Calculated properties

r2SCAN+SOC predicts that Zr4V8W4C7N [Fmm2, #42] (remark: doubtful: it includes the strain energy of another functional's geometry) has a ΔH_mix relative to ZrV2WN2 (Pmma) and ZrV2WC2 (Pmma) of 9.266 meV per atom.

r2SCAN+SOC predicts that Zr4V8W4C5N3 [Fmm2, #42] (remark: doubtful: it includes the strain energy of another functional's geometry) has a ΔH_mix relative to ZrV2WN2 (Pmma) and ZrV2WC2 (Pmma) of 18.83 meV per atom.